1. Al₂In₂P₂AsSb (Pmm2): PET-OMat-S (machine-learned potential) longitudinal wave speed c_L in a polycrystal 4.819 km/s, transverse elastic wave velocity in the polycrystal 2.698 km/s, θ_D from the mean sound velocity 300.5 K
2. In₃GaAs₂Sb₂ (Fmm2): DFT-r2SCAN longitudinal wave speed c_L in a polycrystal 3.988 km/s, transverse elastic wave velocity in the polycrystal 2.222 km/s, θ_D from the mean sound velocity 236.6 K